Within MACE-MPA-0 (machine-learned potential), SiGe (Imm2) is found to have an elastic Debye temperature of 311.2 K. Within LDA, CuAu-ordered GaInP2 (P-4m2) is found to have an elastic Debye temperature of 357.5 K. Within rigid-ion Morse (force field), AlScO3 (Imma) is found to have an elastic Debye temperature of 747.8 K. Within LDA, In3AlGa4P8 (R3m) is found to have an elastic Debye temperature of 379.3 K.